| formula | symmetry | case | theory | remark | result |
|---|---|---|---|---|---|
| strontium aluminum tantalate (Sr2AlTaO6) | P4/mmm | - | r2SCAN meta-GGA | doubtful | harmonic average of the effective mass of holes over crystal directions 1.378 m_0 |
| Hf1 O6 Zr2 | C2 | uniaxial [100] strain of +1.2% | DFT (PBEsol) | doubtful | harmonic average of the effective mass of holes over crystal directions 2.111 m_0 |
| Al1 In5 P6 | P-4m2 | at p = 1.5 GPa | SCAN | - | harmonic average of the effective mass of holes over crystal directions 0.217 m_0 |
| ordered Hf0.6Ti0.4O2 | I4/mmm | - | rSCAN | doubtful | harmonic average of the effective mass of holes over crystal directions 0.657 m_0 |
| yttrium orthoniobate (YNbO4) | P-4m2 | - | r2SCAN meta-GGA | - | harmonic average of the effective mass of holes over crystal directions 1.456 m_0 |
| ordered SrZr0.5Ti0.5O3 | P4/mmm | - | DFT (PBEsol) | doubtful | harmonic average of the effective mass of holes over crystal directions 1.262 m_0 |
| MgSnO2 | Imma | -3.6% uniaxial strain along [010], other dimensions held | PBE+D3(BJ) | - | harmonic average of the effective mass of holes over crystal directions 0.419 m_0; elastic strain energy 15.68 meV atom⁻¹; stress along the uniaxial loading direction (positive for tension) -8.676 GPa |
| ordered GeS0.25Se0.5Te0.25 | Pm | uniaxial [010] strain of +1% | GLLB-SC | - | harmonic average of the effective mass of holes over crystal directions 0.750 m_0 |